amorphous In-Ga-Zn oxide (In:Ga:Zn = 1:1:2), O atom (neighbours Zn at 1.97 Å (which has 4 O), Zn at 2.01 Å (3 O), Zn at 2.03 Å (4 O), In at 2.17 Å (6 O); 3.1 Å from the defect) at an O vacancy (charge 0; the missing O was bonded to 1 Ga and 2 Zn; nearest metals Ga at 1.5 Å, Zn at 1.6 Å, Zn at 2.0 Å, Zn at 3.5 Å and Zn at 3.6 Å) by DFT-r2SCAN (remark: such values missed their lab check; a learned potential made the glass) → ¹⁷O C_Q 1.69 MHz, EFG asymmetry parameter η 0.87
low-density a-InGaZnO4 model with ρ = 5.53 g·cm⁻³, O atom (bonded to 2 In and 2 Zn at 2.04 to 2.10 Å), defect-free, quenched sample 3 by LAK on r2SCAN geometries (remark: such values missed their lab check; a learned potential made the glass) → ¹⁷O C_Q 4.31 MHz
amorphous indium-gallium oxide (1:1 In:Ga), O atom (bonded to 4 In; 2.49 Å from the defect) at an O vacancy holding two H (charge +2; as one H on metal and a hydroxyl; the missing O was bonded to 2 In and 1 Ga; nearest metals Ga at 1.9 Å, In at 2.3 Å, In at 2.3 Å, Ga at 3.6 Å and In at 3.7 Å) by HSE06 on r2SCAN geometries (remark: such values missed their lab check; a learned potential made the glass) → ¹⁷O C_Q -1.89 MHz
amorphous phase of In-Ga-Zn-O with 2:2:1 cation stoichiometry, O atom (bonded to 2 In and 2 Ga; 2.93 Å from the defect) at interstitial H (charge -1; as H on metal; nearest metals Ga at 1.5 Å, Ga at 2.5 Å, In at 2.6 Å, In at 3.0 Å and In at 3.1 Å) by LAK on r2SCAN geometries (remark: such values missed their lab check; a learned potential made the glass; usually not the lowest form at this charge; includes a lasting rearrangement of the glass) → ¹⁷O C_Q -3.56 MHz